Calculated properties

* TaNbO5 (space group C2/m): PBEsol mixing enthalpy with respect to Cmmm Ta2O5 and Cmmm Nb2O5 -0.267 meV/atom